DFT results

Mn3Cu3As2P in #189; r2SCAN meta-GGA; mean atomic volume: 14.6 Å³ per atom